NaTaSeS (space group P6$_{3}$mc) was studied in r2SCAN+rVV10, where its net magnetic moment μ equals 0.00 μB/atom. Within r²SCAN, Y7V8O24 (space group P1) (remark: the magnetic order is undecided) is found to have a net magnetic moment μ of 0.03 μB/atom.